orthorhombic PtNiSi<sub>2</sub> (space group Pmc2<sub>1</sub>) | SevenNet-l3i5 (machine-learned potential) | volume 13.7 Å³/atom
orthorhombic ordered LaSi<sub>0.5</sub>Ge<sub>0.5</sub> (space group Pmn2<sub>1</sub>) | SevenNet-l3i5 (machine-learned potential) | formation energy -0.79 eV/atom